Simulation summary

## Sn₂Sb₂Te₂Se₃ (Cm, monoclinic)
DFT (r2SCAN) results
formation energy per atom: -0.22 eV atom⁻¹

## Sr₂GeO₄ (I4/mmm, tetragonal), +1.5% biaxial strain in the (001) plane, other dimensions held
vdW-DF3-opt2 results
calculated smallest direct gap: 2.986 eV

## LiNaK₂SSe (Pmm2, orthorhombic)
DFT (PBEsol) results
calculated energy band gap: 2.47 eV

## Ca₃SrTe₂S₂ (Cmmm, orthorhombic), -1.5% biaxial strain in the (001) plane
r2SCANh+SOC results
calculated smallest direct gap: 2.530 eV

## Mg2STe (R3m), +4.5% shear strain between [1-100] and [0001]
DFT (PBEsol) results
remark: without LO-TO splitting
maximum zone-center phonon frequency (no LO-TO splitting): 367 1/cm

## TaLiSe₂ (P6̄m2, hexagonal)
hybrid DFT (HSE06) results
CBM effective mass: 0.53 m_0

## Au₂VZr₅ (P4̄m2, tetragonal)
PET-OMat-S (machine-learned potential) results
remark: not the ground state
V/N: 20.1 A^3/atom

## ordered Ga₀.₅Al₀.₅N (P4̄m2, tetragonal), +0.8% biaxial strain in the (001) plane
QSGW results
remark: doubtful: the differences between the cells may be largely numerical noise or rounding
calculated smallest direct gap: 4.904 eV

## Al₂In₄As₃Sb₃ (P3m1, trigonal)
HISS results
calculated energy band gap: 0.49 eV

## LaO2 (C2/m)
PET-OMat-S (machine-learned potential) results
V/N: 15.7 A^3/atom

## Ag₂Cu₂MgSr (P3̄m1, trigonal)
DFT (r2SCAN) results
min. optical phonon freq. at Γ (imag. as negative): 60.00 1/cm

## Sc2InAlN4 (Pm), +1% uniaxial strain along [010]
hybrid DFT (HSE06) results
calculated smallest direct gap: 3.236 eV